Pd3PtAl4 (I4/mmm) by r²SCAN, for the best-conducting or the mean polarisation (remark: above a zero of ε1 at 2.33 eV that is too damped to count) → energy of the lowest plasmon for the best-conducting or the mean polarisation 19.06 eV
HfTi₅N₄ (C2/m, no. 12) by DFT (r2SCAN) → width of the hyperbolic range of photon energy 0.00 eV, chroma C* 4, lightness L* 78, redness a* 1, yellowness b* 4, least plasma energy over polarisations 2.58 eV
Fe2GeS4 (Pnma) by DFT (r2SCAN) → calculated band gap 0.3 eV; vs lab value: band gap 1.36 eV (direct)
Sc3TiRh4SbTe3 (P-43m) by DFT (r2SCAN) → formation energy -1.1 eV/atom
NiPd₄In₅ (P4/mmm, no. 123) by DFT (r2SCAN) → bulk modulus 135 GPa
Sn₃Ge₄Si (Pmn2₁, no. 31) by r²SCAN+rVV10 → calculated band gap 0.1 eV
CsGe₂Br₅ (P1, no. 1) by HSEsol → formation energy -0.9 eV/atom
AgScSe₂ (R3̄m, no. 166) by r²SCAN+rVV10 → net magnetic moment 0.0 μB/atom
OsAlP (Aea2, no. 41), (101)-oriented surface by r²SCAN+rVV10 (remark: may be polar) → surface energy 1.8 J/m2
Na₂TaNbO₄ (Pm, no. 6) by DFT (r2SCAN) → lattice thermal conductivity along a at 300 K by the Boltzmann equation in r2SCAN 15.03 W/(m K), lattice thermal conductivity along b at 300 K by the Boltzmann equation in r2SCAN 22.26 W/(m K), lattice thermal conductivity along c at 300 K by the Boltzmann equation in r2SCAN 6.66 W/(m K), free path beyond which half of the heat is carried at 300 K by the Boltzmann equation in r2SCAN 40.8 nm, mean lattice thermal conductivity with one isotope of each element at 300 K by the Boltzmann equation in r2SCAN 14.46 W/(m K), share of the heat-carrying phonons' scattering that is by four-phonon collisions at 300 K by the Boltzmann equation in r2SCAN 4.0 %
HgZnSe2 (Pna21), temperature: 300 by Boltzmann equation in PBEsol → mean width of the phonons, as a share of their frequency, at 300 K by the Boltzmann equation in PBEsol 4.20 %, share of the lattice thermal conductivity that is tunnelling between modes at 300 K by the Boltzmann equation in PBEsol 7.00 %
CaHfZrN3 (P3m1) by DFT (r2SCAN) → shear modulus 152 GPa, Young's modulus 365 GPa